Simulation summary

| crystal | symmetry | method | result |
|---|---|---|---|
| Zn2SiGeSe6 | R3 | rVV10 | calculated band gap 0.00 eV |
| Y3Sc2Al2N7 | I4/mmm | r2SCAN meta-GGA | electron effective mass m* 0.24 m₀ |